Simulation summary

## cubic Cr1 Mn1 V1 W1 (F-43m)
DFT (r2SCAN) results
shortest V–Cr distance: 2.56 Å
shortest V–Mn distance: 2.56 Å
shortest W–Cr distance: 2.56 Å

## tetragonal Dy4 F1 Na5 O16 Si4 (I-4)
DFT (r2SCAN) results
shortest Si–O distance: 1.62 Å
shortest Dy–O distance: 2.26 Å
shortest Na–O distance: 2.33 Å
shortest Dy–F distance: 2.49 Å

## K2AgF3 (Immm)
DFT (r2SCAN) results
shortest Ag–F distance: 2.48 Å
shortest K–F distance: 2.57 Å

## monoclinic Cs2Mn(SO4)2·6H2O (P2_1/c)
r²SCAN+U results
shortest H–O distance: 0.98 Å
shortest S–O distance: 1.48 Å
shortest Mn–O distance: 2.16 Å
shortest Cs–O distance: 3.06 Å

## monoclinic Cu1 Ni1 Se2 (Pc)
DFT (r2SCAN) results
shortest Ni–Se distance: 2.38 Å
shortest Cu–Se distance: 2.44 Å

## triclinic F11 Ni6 O1 (P1)
r²SCAN+U results
shortest Ni–O distance: 1.92 Å
shortest Ni–F distance: 1.98 Å

## hexagonal Al1 Hf1 Pd1 (P-62c)
DFT (r2SCAN) results
shortest Pd–Al distance: 2.55 Å
shortest Hf–Pd distance: 2.77 Å

## tetragonal La1 Pd4 Se2 (P4_2/mnm)
DFT (r2SCAN) results
shortest Pd–Se distance: 2.59 Å
shortest La–Se distance: 3.14 Å

## monoclinic Ir1 Li4 O6 Sn1 (C2)
DFT (r2SCAN) results
shortest Ir–O distance: 1.98 Å
shortest Li–O distance: 2.03 Å
shortest Sn–O distance: 2.06 Å

## monoclinic Fr3 In1 S3 (C2/m)
r²SCAN+rVV10 results
shortest In–S distance: 2.43 Å
shortest Fr–S distance: 3.44 Å

## rhombohedral S8 Ta1 Zr3 (R-3m)
r²SCAN+rVV10 results
shortest Ta–S distance: 2.47 Å
shortest Zr–S distance: 2.55 Å

## Ba3Pd8Pt (R-3m)
DFT (r2SCAN) results
nearest-neighbour Pd–Pd distance: 2.72 Å
shortest Pd–Pt distance: 2.79 Å
shortest Ba–Pd distance: 3.20 Å

## triclinic C30H38N6O2 (P-1)
r²SCAN+rVV10 results
shortest C–H distance: 1.08 Å
shortest C–N distance: 1.16 Å
shortest C–O distance: 1.34 Å
nearest-neighbour C–C distance: 1.37 Å

## EuMg2Sb2 (P-3m1)
r²SCAN+rVV10 results
shortest Mg–Sb distance: 2.85 Å
shortest Eu–Sb distance: 3.32 Å

## tetragonal C5 Y3 (P4/mmm)
DFT (r2SCAN) results
nearest-neighbour C–C distance: 1.34 Å
shortest Y–C distance: 2.27 Å

## rhombohedral Np1 O12 Y6 (R-3)
DFT (r2SCAN) results
shortest Np–O distance: 2.07 Å
shortest Y–O distance: 2.21 Å